When C30H28N6NiO4S2 (P-1) is calculated with DFT-r2SCAN, the r2SCAN gap without the coupling is 1.62 eV.

We ran DFT-r2SCAN on Ca2Ir2Sn3 (C2/m) and found that its reflectance (450 nm) is 44 %, its reflectance (550 nm) is 47 %, its reflectance (633 nm) is 46 % and its reflectance (650 nm) is 46 %.

We ran DFT-r2SCAN on ScNi2P2 (P4/nmm) and found that its interband ε2 (3 eV) is 13 and its interband ε2 (5 eV) is 7.3.

We ran DFT-r2SCAN on ordered Sr0.5Ca0.5Pt (P-6m2) and found that its plasma frequency is 3.86 eV, its rms Fermi velocity is 6.41 ×10⁵ m/s, its resistivity times mean free path is 22.8 ×10⁻¹⁶ Ω m², its lowest plasma frequency is 2.63 eV, its highest plasma frequency is 5.55 eV and its resistivity times mean free path along best axis is 11.9 ×10⁻¹⁶ Ω m².

We ran DFT-r2SCAN on NiPd4Cu4 (I4/mmm) and found that its resistivity times mean free path along worst axis is 14.7 ×10⁻¹⁶ Ω m².

We ran r2SCAN+rVV10 shifted to the HSE06 gap on CsRbGeBr4 (I4mm) and found that its refractive index at 589 nm (across c) is 2.43 and its refractive index at 589 nm (along c) is 2.03.

When Gd2Ag2SeS3 (Cm) is calculated with DFT-r2SCAN, the formation energy is -1.50 eV/atom.

When C7H8N2O3 (Pnma) is calculated with r2SCAN+rVV10, the formation energy is -0.19 eV/atom.

We ran DFT-HSE06 on bonattite (CuSO4·3H2O) and found that its calculated band gap is 4.31 eV.

We ran DFT-r2SCAN on Pd3Zn2Al (P-3m1) and found that its width of hyperbolic range is 0.00 eV and its mean interband ε2 from 800 to 2500 nm is 8.2.

We ran r2SCAN+rVV10 shifted to the HSE06 gap on C24H10N2Na2O18Zn4 (C2/m) and found that its refractive index at 589 nm (nearly perpendicular to the bc plane) is 1.60, its refractive index at 589 nm (at 6° from c) is 1.86 and its refractive index at 589 nm (along b) is 1.91.

We ran DFT-r2SCAN on Cu7AgAu4 (C2/m) and found that its interband ε2 (3 eV) is 8.2 and its interband ε2 (5 eV) is 4.4.

We ran DFT-r2SCAN on ScPd2Si2 (P4/nmm) and found that its states at the Fermi level per eV per atom of its element (Sc 3d) is 0.86, its states at the Fermi level per eV per atom of its element (Pd 4d) is 0.34 and its states at the Fermi level per eV per atom of its element (Si 3p) is 0.39.

When HfRh6Zn5 (Cmmm) is calculated with DFT-r2SCAN, the interband ε2 (3 eV) is 14 and the interband ε2 (5 eV) is 8.5.

When KCeAgTe4 (Pmmn) is calculated with r2SCAN+rVV10, the sizes of spin moments (with spin-orbit coupling, Ce) is 0.95 μB.

When KEuVO4 (Cmcm) is calculated with DFT-r2SCAN, the nearest neighbours (V–O) is 1.70 Å, the nearest neighbours (Eu–O) is 2.41 Å and the nearest neighbours (K–O) is 2.62 Å.